Calculated properties

Compound	System	Theory	Remark	Ionisation potential from the bulk valence band maximum averaged over the two faces [eV]
a free-standing (100) film of 6 cation layers cut from antipolar orthorhombic (Pbca) HfO2	indexed on a 10.0 × 5.2 × 5.0 Å cell, with 2 HCl taken up on each face per 26 Å² cell	one-shot HSE06 on r²SCAN+rVV10 orbitals and geometries	this method missed its lab check; sensitive to the arrangement of H; the k-mesh can miss a band edge	9.64